Relaxed structures from a DFT study of these cases:
- N on O's site with added H near the interface of amorphous Al2O3 on amorphous In3GaZn2O8
- N on O's site near the interface of amorphous Al2O3 on amorphous In3GaZn2O8

They can include metastable forms and reference structures, such as a clean host or a free molecule. Learned potentials proposed many of the starting structures, and made any amorphous part.

A periodic cell (Al52Ga10HIn30NO157Zn20, charge +1, net moment 1 μB), relaxed in r2SCAN:
271
Lattice="11 0 0 0 11 0 0 0 26.1985" pbc="T T T"
O 7.543 9.486 0.238
O 0.314 10.079 0.211
In 8.223 3.512 0.427
O 5.534 7.18 0.62
In 2.561 3.744 0.661
Zn 6.927 0.242 0.805
Zn 3.583 0.336 0.761
O 9.238 5.17 1
Ga 5.732 5.291 1.047
In 3.453 7.456 1.089
O 1.303 7.743 1.143
In 9.392 9.106 1.085
O 5.983 3.182 1.153
O 3.861 5.218 1.422
In 0.095 6.029 1.409
Zn 0.046 2.395 1.636
O 9.177 2.218 1.718
O 3.269 9.673 1.727
O 3.295 2.017 1.917
Zn 1.334 9.717 1.959
O 1.047 3.951 2.261
O 5.862 0.093 2.431
O 9.458 7.479 2.4
O 0.867 0.777 2.59
O 8.871 10.498 2.605
O 6.543 5.636 2.747
Zn 8.48 5.705 2.715
In 5.337 2.105 2.797
O 3.939 7.262 3.147
Zn 4.145 5.185 3.427
Ga 2.357 1.515 3.487
In 4.308 9.442 3.545
Ga 10.337 0.074 3.551
Zn 8.881 2.694 3.551
O 0.584 6.488 3.593
O 0.26 9.421 3.642
O 7.164 1.945 3.943
O 9.457 4.478 4.005
Ga 10.218 7.716 4.111
O 4.721 3.514 4.214
O 6.167 8.918 4.234
In 7.291 10.686 4.164
O 3.583 0.352 4.276
In 0.664 4.414 4.301
Zn 2.321 7.107 4.274
In 6.46 6.876 4.566
O 10.043 1.482 4.653
O 2.663 5.273 4.819
O 1.78 2.55 4.903
O 8.576 7.109 5.011
O 2.963 8.697 5.211
Zn 1.207 9.482 5.375
In 6.327 2.841 5.639
O 8.877 10.144 5.607
O 6.893 4.951 5.663
O 10.893 8.059 5.892
Zn 4.356 0.438 6.048
O 6.407 0.491 6.022
In 8.986 4.951 6.059
In 3.154 3.856 6.173
O 5.167 6.853 6.225
O 0.13 4.798 6.296
In 9.173 1.005 6.539
Zn 1.177 1.588 6.554
O 4.507 2.32 6.601
O 8.142 2.915 6.783
In 8.937 8.373 6.853
O 1.208 10.642 6.873
Zn 0.418 6.519 7.047
In 3.908 8.182 7.081
Zn 5.901 5.431 7.288
O 10.62 1.977 7.57
O 4.374 10.207 7.58
O 9.386 6.37 7.66
O 2.115 2.856 7.774
O 1.817 7.691 7.862
O 7.188 8.706 7.931
O 4.196 4.671 8.031
In 6.495 10.73 8.022
Ga 0.949 9.41 8.187
O 8.41 0.538 8.505
In 3.998 2.49 8.675
O 10.212 9.048 8.731
O 5.952 1.68 8.925
In 7.773 2.773 8.871
O 6.842 4.81 8.915
In 0.381 3.01 9.143
O 4.427 7.907 9.186
Zn 8.652 5.587 9.265
O 9.441 3.846 9.823
Zn 2.207 7.434 9.811
In 6.575 8.085 9.818
O 1.839 9.548 9.82
In 3.998 9.986 9.792
O 3.316 0.937 9.874
In 4.764 5.24 9.976
O 6.104 10.121 10.215
Ga 10.128 8.065 10.323
In 9.256 0.205 10.379
O 10.992 1.303 10.438
O 8.488 7.195 10.417
O 1.729 3.811 10.496
Zn 1.623 0.322 10.641
O 4.566 3.271 10.695
O 0.463 6.886 10.686
Zn 5.862 1.612 10.901
O 7.875 1.768 10.917
O 3.15 6.292 11.052
O 5.993 6.46 11.119
O 9.847 9.525 11.517
Ga 2.994 2.895 11.621
In 9.014 3.136 11.945
In 1.324 5.351 11.94
O 3.781 9.492 11.973
N 2.06 1.345 12.232
Zn 7.79 6.557 12.196
In 4.486 7.422 12.27
O 5.316 1.188 12.686
O 10.837 3.755 12.7
O 7.948 4.716 12.746
O 6.264 8.469 12.722
Zn 5.588 10.288 12.705
O 2.851 4.189 12.926
Ga 0.492 1.942 13.028
O 9.806 1.254 13.118
Ga 9.93 9.037 13.312
O 8.739 7.632 13.55
In 2.525 9.429 13.614
O 0.64 8.481 13.788
O 0.706 5.728 13.973
O 3.406 7.485 13.985
Ga 5.925 2.014 14.188
O 5.687 3.866 14.27
O 7.73 2.435 14.436
Al 7.502 4.245 14.387
Zn 3.89 4.495 14.4
H 1.94 0.856 14.526
O 1.478 0.008 14.579
Al 0.025 4.219 14.55
In 7.124 8.508 14.616
O 6.362 10.462 14.648
O 0.888 2.659 14.704
O 9.451 9.96 14.867
Al 0.712 7.139 14.952
In 9.19 1.081 15.173
O 9.368 4.433 15.251
O 7.255 5.737 15.424
O 3.118 9.367 15.694
Al 3.643 7.622 15.838
O 5.259 1.571 15.918
O 4.04 5.77 15.921
O 10.205 7.273 15.91
O 5.606 7.693 15.964
Al 8.922 6.046 16.06
O 1.923 6.903 16.169
Al 6.153 0.061 16.276
O 3.013 3.513 16.251
Al 9.77 8.982 16.344
Al 1.901 10.464 16.342
Al 5.738 5.88 16.447
Al 1.236 2.605 16.485
O 0.62 4.383 16.518
Al 2.338 5.191 16.63
O 8.084 8.438 16.643
O 10.378 2.062 16.724
O 7.836 0.41 16.766
O 2.096 1.12 16.858
Al 4.54 2.87 16.94
O 0.32 9.722 16.926
O 5.707 4.202 17.248
Al 9.685 3.624 17.268
O 5.494 9.855 17.391
Al 6.529 8.293 17.507
O 8.867 5.234 17.64
O 8.005 2.928 17.784
O 3.828 7.74 17.863
O 6.58 6.436 18.003
Al 7.223 4.487 18.155
O 2.595 10.244 18.192
Al 7.894 1.263 18.31
Al 4.089 9.391 18.346
O 4.19 2.057 18.444
O 2.416 5.308 18.39
O 1.412 2.67 18.645
Al 2.53 1.167 18.694
Al 0.823 9.653 18.679
Al 2.654 6.963 18.929
O 6.453 0.654 19.148
O 10.224 3.566 19.076
Al 1.104 4.398 19.239
O 1.295 8.031 19.16
O 9.306 0.934 19.335
O 6.8 8.591 19.255
O 10.13 9.158 19.259
Al 10.86 1.899 19.425
O 0.808 0.288 19.477
O 0.039 5.8 19.476
Al 7.18 6.863 19.721
O 7.469 4.776 19.896
Al 9.402 5.089 19.897
Al 10.63 7.494 19.915
Al 5.056 1.6 19.962
O 8.898 6.864 20.018
O 4.493 9.4 20.131
Al 9.427 10.412 20.25
Al 6.341 10.049 20.288
O 3.304 0.944 20.389
O 3.394 6.787 20.521
O 1.849 4.32 20.923
O 5.895 6.439 20.884
O 5.882 2.881 20.97
O 7.931 10.272 21.069
O 0.436 1.978 21.173
Al 6.105 4.68 21.336
Al 4.78 7.811 21.286
Al 0.937 0.262 21.424
O 5.522 0.416 21.363
O 2.04 9.868 21.506
Al 3.756 10.54 21.463
O 9.809 4.67 21.588
O 0.096 7.498 21.629
Al 2.924 5.543 21.671
O 10.392 10.474 21.697
O 6.121 8.838 21.953
Al 1.33 3.112 22.114
O 4.336 4.617 22.222
Al 6.481 1.713 22.309
Al 1.653 8.207 22.384
Al 0.05 5.802 22.507
O 3.57 8.282 22.572
O 8.144 2.326 22.682
Al 7.506 9.615 22.654
O 7.149 4.888 22.835
O 1.822 6.337 22.788
O 2.736 2.457 23.013
Al 8.798 4.146 22.965
O 0.573 4.072 23.331
O 3.94 10.938 23.276
O 0.985 0.5 23.371
O 8.94 8.937 23.446
Al 10.407 10.044 23.395
O 6.967 0.113 23.545
Al 4.117 3.436 23.528
O 5.555 2.416 23.689
O 9.739 5.915 23.731
O 0.713 8.877 23.85
Al 2.615 0.89 23.867
O 4.947 6.444 24.09
Al 6.502 5.78 24.245
Al 4.089 7.918 24.207
Al 8.541 1.569 24.262
Al 5.365 10.814 24.341
Al 9.186 7.413 24.402
O 9.81 0.353 24.545
O 9.309 3.379 24.601
O 7.496 7.146 24.832
O 5.331 9.11 24.811
Al 0.04 3.851 24.98
O 3.977 3.394 25.309
O 2.759 8.052 25.333
Al 0.493 0.612 25.364
O 2.308 0.6 25.535
O 7.433 1.791 25.646
Al 5.655 2.586 25.596
O 6.558 4.625 25.587
Al 0.97 8.431 25.614
O 5.151 0.769 25.826
O 10.22 7.784 25.773
Al 6.498 8.234 25.83
O 0.427 2.33 25.865
O 1.003 4.956 25.965

A periodic cell (Al52Ga10HIn30NO157Zn20, charge +2), relaxed in r2SCAN:
271
Lattice="11 0 0 0 11 0 0 0 26.1985" pbc="T T T"
O 0.301 10.075 0.227
O 7.532 9.484 0.257
In 8.224 3.511 0.426
O 5.532 7.183 0.625
In 2.563 3.76 0.662
Zn 6.892 0.236 0.798
Zn 3.561 0.351 0.761
O 9.241 5.169 1.012
Ga 5.735 5.298 1.045
In 3.456 7.469 1.1
In 9.382 9.101 1.098
O 5.982 3.192 1.156
O 1.303 7.743 1.155
O 3.864 5.228 1.432
In 0.098 6.031 1.42
Zn 0.047 2.432 1.637
O 9.18 2.236 1.739
O 3.266 9.686 1.738
O 3.297 2.032 1.93
Zn 1.331 9.711 1.963
O 1.049 3.985 2.279
O 5.852 0.115 2.448
O 9.468 7.484 2.43
O 0.868 0.804 2.584
O 8.882 10.498 2.627
Zn 8.483 5.713 2.716
In 5.346 2.125 2.8
O 6.544 5.643 2.754
O 3.947 7.281 3.163
Zn 4.154 5.197 3.425
Ga 10.355 0.101 3.538
Ga 2.352 1.531 3.493
Zn 8.897 2.72 3.567
O 0.602 6.52 3.638
In 4.317 9.465 3.551
O 0.277 9.445 3.667
O 7.182 1.954 3.961
O 9.472 4.504 4.029
Ga 10.233 7.744 4.14
O 4.725 3.523 4.226
O 6.19 8.931 4.188
In 7.298 10.701 4.164
O 3.535 0.344 4.31
In 0.677 4.448 4.324
Zn 2.347 7.13 4.306
In 6.473 6.91 4.552
O 10.066 1.494 4.666
O 2.687 5.293 4.839
O 1.786 2.568 4.923
O 8.59 7.142 5.052
O 3.013 8.702 5.27
Zn 1.249 9.493 5.38
In 6.346 2.867 5.636
O 6.903 4.975 5.643
O 8.848 10.167 5.655
O 10.908 8.105 5.936
O 6.344 0.462 6.007
Zn 4.321 0.462 6.068
In 8.998 5.014 6.065
In 3.173 3.854 6.166
O 0.146 4.817 6.337
O 5.284 6.999 6.298
In 9.199 1.037 6.538
Zn 1.21 1.578 6.561
O 4.541 2.343 6.616
O 8.169 2.937 6.789
In 8.936 8.412 6.888
O 1.309 10.646 6.881
Zn 0.442 6.557 7.067
In 3.934 8.241 7.158
Zn 5.939 5.486 7.256
O 10.681 1.85 7.667
O 9.419 6.43 7.682
O 4.318 10.31 7.716
O 2.172 2.813 7.808
O 1.841 7.734 7.936
O 4.219 4.728 7.988
In 6.489 10.757 8.007
O 7.238 8.771 8.072
Ga 1 9.463 8.22
O 8.402 0.57 8.482
In 4.065 2.559 8.683
O 10.267 9.16 8.823
O 5.943 1.673 8.929
In 7.776 2.797 8.876
O 6.897 4.846 8.869
In 0.412 3.003 9.163
Zn 8.687 5.625 9.272
O 4.429 7.953 9.286
O 9.47 3.864 9.809
O 1.895 9.691 9.849
In 4.887 5.365 9.888
Zn 2.321 7.419 9.857
In 3.978 10.102 9.895
In 6.646 8.23 9.987
In 9.373 0.202 10.274
O 6.052 10.267 10.265
O 3.244 1.258 10.381
O 8.581 7.228 10.448
Ga 10.225 8.088 10.373
O 1.79 3.838 10.455
O 0.028 1.402 10.619
O 4.787 3.417 10.608
O 0.585 6.934 10.752
Zn 1.558 0.275 10.928
Zn 5.97 1.507 10.916
O 7.934 1.736 10.872
O 3.235 6.217 11.124
O 6.105 6.497 11.121
Ga 3.19 2.944 11.366
O 9.926 9.567 11.543
In 9.047 3.102 11.925
In 1.394 5.289 11.97
O 3.779 9.45 11.991
Zn 7.906 6.493 12.183
In 4.583 7.397 12.281
O 5.238 1.237 12.688
O 10.872 3.776 12.677
O 7.954 4.663 12.718
O 6.299 8.561 12.652
Zn 5.505 10.328 12.798
N 1.857 0.721 12.887
O 2.789 3.787 12.921
H 2.789 1.076 13.109
Ga 0.468 1.992 13.072
O 9.765 1.328 13.162
Ga 9.92 9.04 13.325
O 8.722 7.627 13.548
In 2.45 9.164 13.551
O 0.563 8.313 13.78
O 0.857 5.634 14.035
O 3.458 7.349 13.971
O 1.442 10.907 14.044
Ga 5.879 2.049 14.195
O 5.649 3.899 14.228
Al 7.485 4.24 14.368
Zn 3.804 4.377 14.389
O 7.673 2.438 14.483
Al 0.001 4.21 14.588
In 7.103 8.497 14.595
O 6.322 10.443 14.655
O 0.791 2.647 14.751
O 9.442 9.958 14.87
Al 0.667 7.054 15.004
In 9.155 1.092 15.193
O 9.339 4.46 15.201
O 7.223 5.725 15.404
O 3.059 9.327 15.597
Al 3.631 7.578 15.843
O 5.219 1.561 15.908
O 4.005 5.72 15.912
O 10.171 7.236 15.939
O 5.576 7.666 15.938
Al 8.875 6.023 16.069
O 2.975 3.484 16.237
O 1.909 6.894 16.195
Al 6.122 0.056 16.28
Al 9.749 8.964 16.34
Al 1.942 10.427 16.341
Al 5.707 5.842 16.425
Al 1.198 2.574 16.495
O 0.579 4.37 16.551
Al 2.315 5.166 16.635
O 8.055 8.421 16.618
O 7.805 0.394 16.767
O 2.065 1.08 16.786
O 10.34 2.037 16.768
Al 4.505 2.85 16.941
O 0.334 9.71 16.864
O 5.684 4.17 17.238
Al 9.664 3.595 17.322
O 5.461 9.83 17.368
Al 6.503 8.267 17.489
O 8.834 5.197 17.634
O 7.98 2.901 17.817
O 3.814 7.724 17.849
O 6.554 6.412 17.984
O 2.602 10.218 18.144
Al 7.19 4.46 18.161
Al 7.87 1.232 18.321
O 4.159 2.022 18.433
O 2.408 5.28 18.393
Al 4.091 9.363 18.367
O 1.394 2.637 18.602
Al 0.806 9.629 18.64
Al 2.509 1.133 18.677
Al 2.641 6.94 18.922
O 6.423 0.622 19.144
O 10.214 3.543 19.102
O 1.282 8.016 19.133
Al 1.084 4.373 19.231
O 6.772 8.571 19.238
O 10.112 9.139 19.206
O 9.293 0.899 19.331
O 0.812 0.261 19.438
Al 10.844 1.865 19.409
O 0.018 5.781 19.459
Al 7.158 6.843 19.711
O 7.449 4.769 19.897
Al 9.382 5.079 19.908
Al 10.618 7.475 19.896
Al 5.033 1.575 19.962
O 8.881 6.855 20.002
O 4.478 9.377 20.138
Al 9.412 10.373 20.237
Al 6.327 10.021 20.297
O 3.285 0.91 20.377
O 3.372 6.774 20.519
O 1.831 4.295 20.912
O 5.874 6.423 20.878
O 5.862 2.863 20.963
O 0.438 1.948 21.148
O 7.921 10.244 21.064
Al 6.083 4.665 21.34
Al 4.765 7.788 21.297
Al 0.935 0.234 21.405
O 5.506 0.398 21.366
O 2.032 9.841 21.495
Al 3.744 10.518 21.471
O 9.789 4.666 21.593
O 0.087 7.483 21.61
Al 2.903 5.521 21.662
O 10.391 10.44 21.671
O 6.111 8.822 21.951
Al 1.311 3.088 22.107
O 4.318 4.603 22.221
Al 6.466 1.7 22.309
Al 1.641 8.188 22.38
Al 0.035 5.791 22.507
O 3.558 8.269 22.577
O 8.129 2.317 22.684
Al 7.497 9.601 22.659
O 7.133 4.879 22.835
O 1.806 6.319 22.783
O 2.718 2.441 23.013
Al 8.78 4.132 22.968
O 0.556 4.052 23.323
O 3.921 10.925 23.28
O 0.967 0.474 23.352
O 8.939 8.937 23.448
Al 10.412 10.045 23.385
O 6.956 0.105 23.545
Al 4.099 3.422 23.529
O 5.54 2.404 23.689
O 9.738 5.912 23.74
O 0.702 8.858 23.85
Al 2.59 0.872 23.863
O 4.942 6.443 24.091
Al 6.498 5.781 24.244
Al 4.081 7.914 24.213
Al 8.526 1.558 24.264
Al 5.351 10.813 24.342
Al 9.187 7.413 24.407
O 9.803 0.348 24.544
O 9.295 3.375 24.604
O 7.492 7.148 24.832
O 5.324 9.109 24.813
Al 0.03 3.849 24.976
O 3.972 3.395 25.312
O 2.754 8.052 25.344
Al 0.47 0.609 25.384
O 2.285 0.596 25.534
Al 5.65 2.588 25.596
O 6.559 4.627 25.589
Al 0.962 8.425 25.618
O 7.424 1.788 25.653
O 5.138 0.769 25.831
O 10.213 7.778 25.789
Al 6.494 8.235 25.829
O 0.408 2.33 25.872
O 0.996 4.95 25.967

A periodic cell (Al52Ga10HIn30NO157Zn20, charge +2), relaxed in r2SCAN:
271
Lattice="11 0 0 0 11 0 0 0 26.1985" pbc="T T T"
O 0.358 10.108 0.212
In 8.289 3.498 0.321
O 7.532 9.452 0.268
In 2.551 3.751 0.63
O 5.572 7.119 0.636
Zn 6.878 0.195 0.831
Zn 3.564 0.358 0.772
O 9.254 5.159 1.02
Ga 5.739 5.228 1.055
In 3.495 7.45 1.104
In 9.399 9.147 1.107
O 5.964 3.172 1.164
O 1.347 7.761 1.186
O 3.86 5.207 1.433
In 0.097 6.07 1.406
Zn 0.053 2.445 1.594
O 9.182 2.263 1.722
O 3.282 9.69 1.734
O 3.3 2.046 1.93
Zn 1.345 9.732 1.96
O 1.051 3.97 2.282
O 9.418 7.504 2.424
O 5.842 0.095 2.481
O 0.859 0.816 2.571
O 8.851 10.553 2.591
Zn 8.465 5.718 2.699
In 5.325 2.122 2.812
O 6.533 5.605 2.777
O 3.965 7.279 3.173
Zn 4.123 5.193 3.416
Ga 10.336 0.118 3.514
Ga 2.337 1.549 3.473
Zn 8.87 2.739 3.536
O 0.564 6.524 3.609
O 0.239 9.457 3.636
In 4.3 9.483 3.553
O 7.165 1.978 3.944
O 9.439 4.508 4.028
Ga 10.19 7.745 4.118
O 4.71 3.534 4.25
In 7.276 10.701 4.164
O 3.552 0.387 4.288
In 0.65 4.452 4.304
Zn 2.313 7.14 4.255
O 6.137 8.94 4.295
In 6.424 6.889 4.542
O 10.047 1.517 4.631
O 2.65 5.304 4.812
O 1.781 2.581 4.906
O 8.539 7.127 5.03
O 2.928 8.735 5.212
Zn 1.172 9.514 5.381
In 6.339 2.865 5.646
O 8.85 10.168 5.589
O 6.866 4.989 5.708
O 10.849 8.107 5.898
Zn 4.34 0.481 6.043
O 6.386 0.526 6.012
In 3.191 3.865 6.118
In 8.975 5.006 6.069
O 5.121 6.865 6.223
O 0.123 4.859 6.308
In 9.177 1.034 6.489
Zn 1.172 1.637 6.532
O 4.528 2.353 6.633
O 8.161 2.956 6.77
In 8.886 8.406 6.842
O 1.074 10.713 6.859
Zn 0.405 6.584 7.054
In 3.881 8.232 7.078
Zn 5.859 5.48 7.3
O 10.608 2.149 7.466
O 4.333 10.254 7.577
O 2.121 2.871 7.747
O 9.382 6.429 7.67
O 1.777 7.794 7.857
O 4.175 4.717 8.033
O 7.165 8.728 7.96
In 6.457 10.751 8.008
Ga 0.909 9.501 8.216
O 8.387 0.581 8.404
In 4.011 2.545 8.691
O 10.158 9.181 8.791
O 5.956 1.712 8.947
In 7.78 2.776 8.868
O 6.81 4.841 8.88
In 0.368 3.111 9.127
O 4.407 7.951 9.175
Zn 8.633 5.603 9.25
O 9.419 3.859 9.737
Zn 2.223 7.525 9.795
O 1.816 9.652 9.83
In 3.978 10.009 9.825
O 3.322 0.973 9.858
In 6.572 8.132 9.878
In 4.75 5.28 10.008
In 9.29 0.103 10.21
O 10.959 1.298 10.238
O 6.084 10.172 10.179
Ga 10.111 8.09 10.335
O 1.793 3.92 10.377
O 8.484 7.199 10.409
Zn 1.612 0.488 10.622
O 0.48 6.947 10.614
O 4.571 3.303 10.68
Zn 5.923 1.605 10.925
O 7.955 1.672 10.894
O 3.156 6.385 11.039
O 5.995 6.487 11.139
O 9.83 9.534 11.531
Ga 2.949 3.034 11.581
In 9.16 2.981 11.929
In 1.33 5.452 11.894
O 3.732 9.54 12.016
Zn 7.842 6.425 12.161
N 2.202 1.42 12.258
In 4.489 7.452 12.314
O 10.855 3.958 12.418
H 3.024 0.928 12.612
O 7.911 4.566 12.6
O 5.275 1.203 12.679
O 6.245 8.537 12.698
Zn 5.536 10.314 12.795
O 2.909 4.328 12.86
O 10.024 1.372 13.262
Ga 9.902 8.983 13.312
O 8.692 7.58 13.504
Ga 0.838 1.438 13.575
O 0.593 8.366 13.748
In 2.445 9.373 13.658
O 0.797 5.691 14.015
O 3.403 7.473 14.019
Ga 5.883 2.031 14.193
O 5.659 3.875 14.237
Al 10.926 4.203 14.154
Al 7.497 4.221 14.285
O 7.703 2.402 14.384
Zn 3.854 4.527 14.424
O 1.376 10.954 14.53
In 7.12 8.495 14.612
O 0.92 2.874 14.73
O 6.34 10.457 14.659
O 9.408 9.937 14.834
O 9.398 4.478 15.002
Al 0.694 7.091 14.988
In 9.13 1.079 15.204
O 7.253 5.708 15.355
O 3.051 9.362 15.716
O 5.233 1.57 15.912
O 10.16 7.256 15.891
Al 3.629 7.623 15.883
O 4.041 5.772 15.958
Al 8.95 5.943 15.954
O 5.606 7.685 15.959
O 1.898 6.87 16.22
Al 6.126 0.059 16.287
O 2.995 3.529 16.273
Al 9.74 8.973 16.334
Al 1.822 10.522 16.258
Al 5.763 5.861 16.426
Al 1.206 2.638 16.497
O 8.048 8.508 16.637
O 10.368 2.062 16.682
Al 2.351 5.186 16.714
O 7.805 0.41 16.782
O 2.043 1.141 16.867
Al 4.53 2.869 16.947
O 0.28 9.725 16.927
O 0.623 4.312 17.043
O 5.734 4.175 17.227
Al 9.761 3.566 17.43
O 5.474 9.856 17.401
O 8.872 5.146 17.528
Al 6.518 8.29 17.508
O 8.029 2.874 17.852
O 3.835 7.761 17.871
O 6.614 6.417 17.982
Al 7.256 4.446 18.133
O 2.574 10.26 18.21
Al 7.897 1.214 18.354
O 4.189 2.027 18.437
Al 4.072 9.414 18.364
O 2.522 5.305 18.463
Al 2.525 1.132 18.706
Al 0.817 9.626 18.67
O 1.405 2.57 18.804
Al 2.691 6.968 18.954
Al 1.093 4.365 19.106
O 6.453 0.604 19.188
O 10.179 3.496 19.223
O 1.302 8.001 19.161
O 6.808 8.564 19.262
O 10.127 9.098 19.269
O 9.31 0.879 19.375
O 0.021 5.747 19.503
O 0.773 0.206 19.57
Al 10.868 1.847 19.554
Al 7.196 6.833 19.704
O 7.488 4.752 19.887
Al 10.645 7.45 19.914
Al 5.048 1.556 19.95
Al 9.408 5.042 20.019
O 8.908 6.822 20.064
O 4.511 9.381 20.155
Al 6.361 10.009 20.314
Al 9.454 10.351 20.278
O 3.338 0.893 20.395
O 3.418 6.796 20.544
O 5.878 2.86 20.942
O 1.831 4.302 20.892
O 5.913 6.414 20.879
O 7.952 10.216 21.102
O 0.414 1.906 21.291
Al 6.097 4.663 21.315
Al 4.8 7.784 21.302
O 5.54 0.385 21.413
Al 0.929 0.192 21.473
Al 3.773 10.506 21.496
Al 2.933 5.496 21.62
O 0.147 7.434 21.633
O 2.065 9.837 21.566
O 9.769 4.655 21.719
O 10.398 10.387 21.749
O 6.14 8.794 21.98
Al 1.373 3.089 22.093
O 4.342 4.579 22.204
Al 6.423 1.723 22.267
Al 1.7 8.173 22.413
Al 0.115 5.75 22.572
O 3.61 8.266 22.602
O 8.114 2.171 22.701
Al 7.548 9.52 22.672
O 7.151 4.798 22.825
O 1.887 6.318 22.778
Al 8.718 3.905 22.931
O 2.765 2.393 22.987
O 0.679 4.062 23.33
O 3.948 10.897 23.324
Al 10.447 9.985 23.449
O 0.981 0.417 23.455
Al 4.116 3.406 23.521
O 8.979 8.869 23.487
O 7.02 10.994 23.646
O 5.561 2.378 23.691
Al 2.621 0.864 23.893
O 10.044 5.962 23.943
O 0.737 8.799 23.882
O 4.998 6.397 24.095
Al 8.35 1.238 24.241
Al 6.549 5.721 24.241
Al 4.119 7.857 24.223
Al 5.366 10.743 24.381
Al 9.268 7.384 24.482
O 9.785 0.278 24.582
O 9.289 3.471 24.575
O 5.354 9.044 24.842
Al 10.997 3.994 24.934
O 7.558 7.072 24.851
O 3.988 3.386 25.302
Al 0.476 0.667 25.36
O 2.794 8.019 25.358
O 2.302 0.717 25.577
Al 5.657 2.573 25.607
O 6.572 4.561 25.581
O 7.426 1.746 25.669
Al 1.007 8.431 25.65
O 5.155 0.737 25.846
O 0.362 2.404 25.834
Al 6.537 8.166 25.837
O 10.243 7.816 25.882
O 1.026 4.997 25.988
